F4 Fr1 Hg1 (#15)
functional: r²SCAN
absolute value of the spin moment μ_S at the Hg site (SOC included): 0.33 μ_B
absolute value of the spin moment μ_S at the F site (SOC included): 0.16 μ_B

Cl6 Pu1 Rb1 Sc1 (#163)
functional: r²SCAN+rVV10
absolute value of the spin moment μ_S at the Sc site (SOC included): 0.25 μ_B
absolute value of the spin moment μ_S at the Pu site (SOC included): 5.05 μ_B
net spin magnetic moment including spin–orbit interaction: 5.86 μB per formula unit

Na2RhTeO6 (R3)
functional: r²SCAN
absolute value of the spin moment μ_S at the Rh site (SOC included): 0.49 μ_B

Cl5 Ti1 Tl2 (#47)
functional: r²SCAN+U+rVV10
absolute value of the spin moment μ_S at the Ti site (SOC included): 0.82 μ_B

K2 Pa1 Pu1 Se4 (#10)
functional: r²SCAN+rVV10
absolute value of the spin moment μ_S at the Pa site (SOC included): 1.15 μ_B
absolute value of the spin moment μ_S at the Pu site (SOC included): 4.87 μ_B
net spin magnetic moment including spin–orbit interaction: 6.76 μB per formula unit

Hf2TiPd (P4/mmm)
functional: r²SCAN
absolute value of the spin moment μ_S at the Ti site (SOC included): 1.26 μ_B

Ba3 Fe1 O9 Ta2 (#12)
functional: r²SCAN+U
absolute value of the spin moment μ_S at the Fe site (SOC included): 3.51 μ_B

Co3Pt13 (Amm2)
functional: r²SCAN
absolute value of the spin moment μ_S at the Co site (SOC included): 2.31 μ_B
net spin magnetic moment including spin–orbit interaction: 10.60 μB per formula unit

O8 P2 Pu1 Yb1 (#5)
functional: r²SCAN
absolute value of the spin moment μ_S at the Yb site (SOC included): 0.56 μ_B
absolute value of the spin moment μ_S at the Pu site (SOC included): 4.10 μ_B
net spin magnetic moment including spin–orbit interaction: 3.97 μB per formula unit

Cu1 O18 Sr8 W3 (#2)
functional: r²SCAN+U
absolute value of the spin moment μ_S at the Cu site (SOC included): 0.70 μ_B
net spin magnetic moment including spin–orbit interaction: 1.00 μB per formula unit

Fe8 Mo3 W1 (#160)
functional: r²SCAN
absolute value of the spin moment μ_S at the Fe site (SOC included): 2.62 μ_B
net spin magnetic moment including spin–orbit interaction: 20.59 μB per formula unit

Cl5 Cu1 U1 (#15)
functional: r²SCAN+U
absolute value of the spin moment μ_S at the U site (SOC included): 1.81 μ_B
net spin magnetic moment including spin–orbit interaction: 1.90 μB per formula unit

LiNpBe2H8 (P-3m1)
functional: r²SCAN
absolute value of the spin moment μ_S at the Np site (SOC included): 3.15 μ_B
net spin magnetic moment including spin–orbit interaction: 3.89 μB per formula unit

Pu3 S8 Sc1 Tl4 (#166)
functional: r²SCAN+rVV10
absolute value of the spin moment μ_S at the Pu site (SOC included): 4.51 μ_B

Ba3 N6 Th2 U1 (#12)
functional: r²SCAN
absolute value of the spin moment μ_S at the U site (SOC included): 0.76 μ_B

Fe2 Pt1 Zr5 (#140)
functional: r²SCAN
absolute value of the spin moment μ_S at the Fe site (SOC included): 2.04 μ_B